{"compound": "CuNi5Al2", "space_group": "I4/mmm", "method": "DFT (r2SCAN)", "a-axis length [Å]": 5.063, "lattice constant c [Å]": 6.905, "theoretical density [g/cm^3]": 7.710, "avg. NN distance r_NN [Å]": 2.487}